{"compound": "amorphous InGaZnO4", "system": "O atom (bonded to 1 Ga and 2 Zn; 3.24 Å from the defect) at an O vacancy (charge 0; the missing O was bonded to 2 In and 1 Zn; nearest metals Zn at 1.7 Å, In at 1.8 Å, In at 2.2 Å, Zn at 2.7 Å and Zn at 3.1 Å)", "method": "r²SCAN", "remark": "not checked against measurements; a learned potential made the glass; with the core hole its sign may differ", "initial-state O 1s binding energy relative to the average for oxygen in the defect-free film [eV]": -0.08, "initial-state oxygen 1s core-electron binding energy minus that of the same atom without the defect [eV]": 0.10}
{"compound": "non-crystalline In–Ga–Zn oxide with [In]:[Ga]:[Zn] = 1:4:1", "system": "O atom (neighbours Ga at 1.91 Å (which has 5 O), Ga at 1.98 Å (6 O), In at 2.13 Å (5 O); 2.95 Å from the defect) at an O vacancy holding one H (charge -1; as H on metal; the missing O was bonded to 3 Ga; nearest metals Ga at 1.8 Å, Ga at 2.2 Å, Ga at 2.4 Å, Ga at 2.8 Å and Zn at 3.2 Å)", "method": "r²SCAN", "remark": "not checked against measurements; a learned potential made the glass; it may ionize in a larger cell; metals trap two of the electrons, and in HSE06 such forms are almost never as stable as charge +1; without the cell's charged background, about 0.2 eV higher per unit of positive charge; with the core hole its sign may differ", "initial-state O 1s binding energy relative to the average for oxygen in the defect-free film [eV]": -0.20, "initial-state oxygen 1s core-electron binding energy minus that of the same atom without the defect [eV]": -0.70}
{"compound": "non-crystalline In–Ga–Zn oxide with [In]:[Ga]:[Zn] = 1:1:2", "system": "O atom (bonded to 1 In, 1 Ga and 1 Zn; 3.13 Å from the defect) at an O vacancy (charge 0; the missing O was bonded to 1 Ga and 2 Zn; nearest metals Ga at 1.5 Å, Zn at 1.6 Å, Zn at 1.7 Å, Zn at 3.2 Å and Ga at 3.3 Å)", "method": "r²SCAN", "remark": "not checked against measurements; a learned potential made the glass; with the core hole its sign may differ", "initial-state O 1s binding energy relative to the average for oxygen in the defect-free film [eV]": -0.18, "initial-state oxygen 1s core-electron binding energy minus that of the same atom without the defect [eV]": -0.13}
{"compound": "amorphous In-Ga-Zn oxide (In:Ga:Zn = 2:1:1)", "system": "O atom (bonded to 3 In and 1 Zn; 3.31 Å from the defect) at an O vacancy holding one H (charge -1; as H on metal; the missing O was bonded to 3 In and 1 Zn; nearest metals Zn at 1.8 Å, In at 2.2 Å, In at 2.7 Å, In at 2.8 Å and In at 3.4 Å)", "method": "r²SCAN", "remark": "not checked against measurements; a learned potential made the glass; it may ionize in a larger cell; metals trap two of the electrons, and in HSE06 such forms are almost never as stable as charge +1; without the cell's charged background, about 0.2 eV higher per unit of positive charge; with the core hole its sign may differ", "initial-state O 1s binding energy relative to the average for oxygen in the defect-free film [eV]": -0.10, "initial-state oxygen 1s core-electron binding energy minus that of the same atom without the defect [eV]": 0.03}